1. Ccce AuSn4(001)/Fm-3m Co2MnSi(111): r2SCAN+rVV10 ideal work of separation (W_sep) 3.67 J/m², shortest interatomic distance across the interface 2.49 Å, contact potential Vc 0.348 eV